DFT results

When the reaction Ta(NH2)(Cp)* → Ta(Cp)* + NH2* on N-terminated ε-TaN(10-11) is calculated with rev-vdW-DF2, the Ta–N distance in the transition state, breaking bond is 3.55 Å, the absolute value of the transition-state imaginary frequency, frozen slab is 119 cm^-1, the net Bader charge of the adsorbate at the transition state is 0.14 e and the ZPE correction to Ea,fwd is -0.03 eV.